Calculated properties

ScRhSi3(100) slab (Cmmm, orthorhombic), 3.9 Å thin film / HSE12s (remark: doubtful: it includes the strain energy of another functional's geometry) / surface energy γ 1.62 J/m²
rock-salt ThN (Fm-3m), (001) surface, 12.8 Å film / PBEsol / surface energy γ 1.34 J/m²
sodium hydrogen difluoride(001) slab (Pnnm, orthorhombic), 10.3 Å thin film / SCAN (remark: doubtful: it includes the strain energy of another functional's geometry) / surface energy γ 0.37 J/m²
ZrPdGe(010) slab (Pnma, orthorhombic), 7.9 Å thin film / r²SCAN / surface energy γ 2.16 J/m²
LaAgOSe(100) slab (P4/nmm, tetragonal), 6.1 Å thin film / r²SCAN / surface energy γ 0.94 J/m²
LaPtPdIn(11-20) slab (R3m, rhombohedral), 6.9 Å thin film / HSE12s+SOC (remark: doubtful: it includes the strain energy of another functional's geometry) / surface energy γ 1.13 J/m²
Ru2CoCuAl2 (P4/mmm), (110) surface, 8.2 Å film / r²SCAN / surface energy γ 2.22 J/m²
La8AuZn2(010) slab (C2/m, monoclinic), 7.8 Å thin film / r2SCAN+D3(BJ) / surface energy γ 1.00 J/m²
BaAg4Sb2(100) slab (P42/mnm, tetragonal), 8.5 Å thin film / vdW-DF3-opt2 (remark: doubtful: it includes the strain energy of another functional's geometry) / surface energy γ 0.68 J/m²
CuCdAlS3(010) slab (Cm, monoclinic), 3.8 Å thin film / r²SCAN / surface energy γ 0.43 J/m²
WRh3 (Pmmn), (001) surface, 14.2 Å film / HSE06 (remark: doubtful: it includes the strain energy of another functional's geometry) / surface energy γ 2.67 J/m²
Y3AsS2(11-20) slab (P-3m1, trigonal), 5.9 Å thin film / HSE12 (remark: doubtful: it includes the strain energy of another functional's geometry) / surface energy γ 1.20 J/m²
Ti2PtAgAl2(11-20) slab (P-6m2, hexagonal), 6.6 Å thin film / PET-OMat-S (machine-learned potential) / surface energy γ 1.53 J/m²
Zr3Se(110) slab (I-4, tetragonal), 7.8 Å thin film / PET-OMat-S (machine-learned potential) / surface energy γ 1.18 J/m²
Al3PAs2(010) slab (Imm2, orthorhombic), 11.9 Å thin film / PBEsol / surface energy γ 0.81 J/m²
SrScIn(100) slab (P4/nmm, tetragonal), 12.3 Å thin film / LDA (remark: doubtful: it includes the strain energy of another functional's geometry) / surface energy γ 1.03 J/m²
CaRhNiSi2(100) slab (I-4m2, tetragonal), 5.9 Å thin film / MACE-MPA-0 (machine-learned potential) / surface energy γ 1.27 J/m²
tellurium trioxide(10-10) slab (R-3c, rhombohedral), 4.3 Å thin film / HISS (remark: doubtful: it includes the strain energy of another functional's geometry) / surface energy γ 0.86 J/m²
BTO(001) slab (C2/m, monoclinic), 12.1 Å thin film / HSE06 / surface energy γ 0.64 J/m²
YCu2Ga2(100) slab (P4/nmm, tetragonal), 4.0 Å thin film / PET-OMat-S (machine-learned potential) / surface energy γ 1.18 J/m²
Ta5Au(100) slab (Cmmm, orthorhombic), 6.9 Å thin film / PBEsol / surface energy γ 2.85 J/m²
CoPtNi2Al2(110) slab (P4mm, tetragonal), 6.0 Å thin film / PBEsol / surface energy γ 1.99 J/m²
dibarium nitride(10-11) slab (R-3m, rhombohedral), 16.8 Å thin film / PBEsol / surface energy γ 0.30 J/m²
MgCd3S3Se(010) slab (Cm, monoclinic), 10.3 Å thin film / r²SCAN / surface energy γ 0.48 J/m²
Pb2HfRuO6(100) slab (I4/m, tetragonal), 8.5 Å thin film / r²SCAN / surface energy γ 1.21 J/m²
Nb2Pd(101) slab (I4/mcm, tetragonal), 7.9 Å thin film / AM05 (remark: doubtful: it includes the strain energy of another functional's geometry) / surface energy γ 2.42 J/m²
Au5Ag2Al(100) slab (Pbam, orthorhombic), 5.6 Å thin film / PBEsol / surface energy γ 1.13 J/m²
CsK2Au2 (Cmc21), (100) surface, 7.7 Å film / PET-MAD-S 1.6 (machine-learned potential) / surface energy γ 0.19 J/m²
NiBi4(100) slab (P4/nbm, tetragonal), 9.7 Å thin film / SG4 (remark: doubtful: it includes the strain energy of another functional's geometry) / surface energy γ 0.53 J/m²
Cu8GaAl2(100) slab (P-1, triclinic), 7.1 Å thin film / PET-MAD-S 1.6 (machine-learned potential) / surface energy γ 1.77 J/m²
BaVN3(100) slab (Cmcm, orthorhombic), 6.4 Å thin film / PET-OMat-S (machine-learned potential) (remark: doubtful: the cells may differ in a second way, such as a distortion that only some of them made, so their differences needn't come from the stated change) / surface energy γ 1.23 J/m²
HfTiB4 (I-4m2), (100) surface, 9.5 Å film / HSE03 (remark: doubtful: it includes the strain energy of another functional's geometry) / surface energy γ 3.89 J/m²